DFT results

formula & symmetry & case & theory & result \\
\hline
ZrSiO4 & I41/amd & P on O's site & r2SCAN & nearest-neighbor P-O distance (charge state +1) 1.74 angstrom; off-center displacement of P (charge state +1) 0.75 angstrom; nearest-neighbor P-Si distance (charge state 0) 2.05 angstrom; off-center displacement of P (charge state 0) 0.34 angstrom; nearest-neighbor P-Si distance (charge state -1) 2.00 angstrom; off-center displacement of P (charge state -1) 0.49 angstrom \\
ceria (CeO2) & Fm-3m & interstitial P & DD-RSH-CAM & nearest-neighbor P-O distance (charge state +5) 1.51 angstrom; nearest-neighbor P-O distance (charge state +4) 1.51 angstrom; nearest-neighbor P-O distance (charge state -1) 1.60 angstrom \\